First-principles data

Compound	Space group	Method	Calculated maximum gap around the Fermi energy [eV]	Calculated energy separation between the highest filled and lowest empty states [eV]
BGe11N16	P1	r2SCAN+D3(BJ)-ATM	2.636	0.000